First-principles data

With r2SCAN+rVV10, from the Fermi surface, we obtain for tantalum gallium arsenide (Ta5Ga2As) in No. 69 an average plasma frequency of 2.91 eV.
With r2SCAN, from the Fermi surface, we obtain for yttrium cobalt silicide (Y2CoSi2) in No. 12 an average plasma frequency of 2.20 eV.